{"compound": "reaction Ru(cymene)(tmm)* → Ru(cyclo[C(CH(CH3)2)CHCHC(CH2)CHCH])(tmm)* + H* on Ru(0001) precovered with 7.5 CO per nm²", "system": "1.59 nm² cell, cymene: p-cymene, tmm: trimethylenemethane", "method": "r²SCAN+rVV10//rev-vdW-DF2", "remark": "the same calculation in rev-vdW-DF2 missed its lab check on clean surfaces' barriers; any barrier to entering the layer is left out", "ETS relative to the gas-phase reactant [eV]": -1.73}
{"compound": "reaction MoCp(CO)2(NO)* → Mo(CO)2(NO)* + (Cp)* on Mo(321) precovered with 10.8 NH per nm²", "system": "slab cell with a surface area of 1.67 nm²", "method": "RPBE//rev-vdW-DF2", "remark": "the barrier may be far too high, as the path may not begin at the reactant's lowest pose; only an estimate, as no saddle converged", "ETS relative to the gas-phase reactant [eV]": 3.05}
{"compound": "*CH₃CH(CH₃)OH → *CH₃CH(CH₃)O + *H on Rh(111) predosed with fluorine to 9.9 atoms nm⁻²", "system": "slab cell with a surface area of 1.01 nm²", "method": "r²SCAN+rVV10//rev-vdW-DF2", "remark": "the same calculation in rev-vdW-DF2 missed its lab check on clean surfaces' barriers; any barrier to entering the layer is left out; the slab's lower magnetic state isn't used", "ETS relative to the gas-phase reactant [eV]": 0.02}